Within transition-state theory on optB88-vdW//r2SCAN+rVV10, tricarbonyl(1,3-cyclohexadiene)ruthenium adsorbed on a full inhibitor layer of acetic acid (bound by AcOH + NH2* → C2H3O2* + NH3; 4.3 per nm²), less one molecule per cell, on amorphous Si3N4 with surface densities of 4.3 NH2 and 4.3 NH per nm² (1.16 nm² cell) (remark: not checked against measurements; one patch of a glass that a learned potential made; the slab has a lower form; with estimated vibrations) is found to have an Arrhenius desorption activation energy of the intact molecule at 250 °C of 0.86 eV, a lg(k_des/s⁻¹), molecular desorption, T = 150 °C of 7.8, a lg(k_des/s⁻¹), molecular desorption, T = 250 °C of 9.8 and a lg(k_des/s⁻¹), molecular desorption, T = 350 °C of 11.1. MoCl5 adsorbed on a full inhibitor layer of thiophene (bound by thiophene → C4H4S*; 2.7 per nm²), less one molecule per cell, on bare W(110) (1.48 nm² cell) was studied in transition-state theory on optB88-vdW//r2SCAN+rVV10 (remark: not checked against measurements; with estimated vibrations), where its Arrhenius desorption activation energy of the intact molecule at 400 °C equals 3.95 eV, its lg(k_des/s⁻¹), molecular desorption, T = 250 °C equals -19.4, its lg(k_des/s⁻¹), molecular desorption, T = 400 °C equals -10.9 and its lg(k_des/s⁻¹), molecular desorption, T = 550 °C equals -5.5. MoCl5 adsorbed on a full inhibitor layer of methanesulfonic acid (bound by MeSO3H + OH* → CH3SO3* + H2O; 3.4 per nm²) on amorphous SiO2 with 4.1 OH per nm² (1.45 nm² cell) was studied in transition-state theory on r2SCAN+rVV10 (remark: not checked against measurements; one patch of a glass that a learned potential made; the slab has a lower form; with estimated vibrations), where its Arrhenius desorption activation energy of the intact molecule at 400 °C equals 0.72 eV, its log10 A (s⁻¹), molecular desorption, 400 °C equals 17.6, its lg(k_des/s⁻¹), molecular desorption, T = 250 °C equals 10.6, its lg(k_des/s⁻¹), molecular desorption, T = 400 °C equals 12.2 and its lg(k_des/s⁻¹), molecular desorption, T = 550 °C equals 13.2. Within transition-state theory on r2SCAN+rVV10, 2,2,6,6-tetramethyl-3,5-heptanedione (enol) adsorbed on amorphous HfO2 surface bearing 6.7 OH groups per nm² (2.39 nm² cell) (remark: not checked against measurements; one patch of a glass that a learned potential made) is found to have an Arrhenius desorption activation energy of the intact molecule at 250 °C of 1.64 eV, a log10 A (s⁻¹), molecular desorption, 250 °C of 18.9, a lg(k_des/s⁻¹), molecular desorption, T = 150 °C of -0.6, a lg(k_des/s⁻¹), molecular desorption, T = 250 °C of 3.2, a lg(k_des/s⁻¹), molecular desorption, T = 350 °C of 5.7 and a lg(k_des/s⁻¹), molecular desorption, T = 450 °C of 7.5. Within transition-state theory on r2SCAN+rVV10, tetrakis(ethylmethylamido)hafnium adsorbed on a full inhibitor layer of pyridine (bound by pyridine → pyridine*; 2.5 per nm²), less one molecule per cell, on bare Ru(0001) (1.57 nm² cell) (remark: not checked against measurements; with estimated vibrations) is found to have an Arrhenius desorption activation energy of the intact molecule at 250 °C of 1.30 eV, a log10 A (s⁻¹), molecular desorption, 250 °C of 20.4, a lg(k_des/s⁻¹), molecular desorption, T = 150 °C of 5.0, a lg(k_des/s⁻¹), molecular desorption, T = 250 °C of 8.0 and a lg(k_des/s⁻¹), molecular desorption, T = 350 °C of 9.9. MoO2Cl2 adsorbed on a full inhibitor layer of benzenethiol (bound by PhSH + OH* → C6H5S* + H2O; 2.7 per nm²) on amorphous Al2O3 with 7.2 OH per nm² (1.11 nm² cell) was studied in transition-state theory on rev-vdW-DF2//r2SCAN+rVV10 (remark: not checked against measurements; one patch of a glass that a learned potential made; the slab has a lower form; with estimated vibrations), where its Arrhenius desorption activation energy of the intact molecule at 400 °C equals 0.87 eV, its lg(k_des/s⁻¹), molecular desorption, T = 250 °C equals 8.9, its lg(k_des/s⁻¹), molecular desorption, T = 400 °C equals 10.8 and its lg(k_des/s⁻¹), molecular desorption, T = 550 °C equals 11.9.